First-principles data

awaruite (FeNi₃) by optB88-vdW => magnetic moment 1.19 μB per atom; vs experimental value: saturation moment per atom = 1.22 μB (single crystal, 300 K, atomically ordered, volume magnetization)
6H-B phase of Ba₃NiSb₂O₉ by PBE+U (remark: in its own antiferromagnetic order) => magnetic moment 0.00 μB per atom
L12 ThRh₃ by r2SCAN0 => magnetic moment 0.00 μB per atom
huntite-type gadolinium iron borate by BEEF-vdW (remark: in its own antiferromagnetic order) => magnetic moment 0.00 μB per atom